Simulation summary

At the PBEsol ΔSCF estimate level, cotunnite SrF2 shows a Ce(III) 5d level depth below E_C (est.) of 0.38 eV.
At the PBEsol, at the ground state's structure level, calcite LuBO3 (No. 167) shows a Ce(III) 5d level depth below E_C (est.) of 0.98 eV.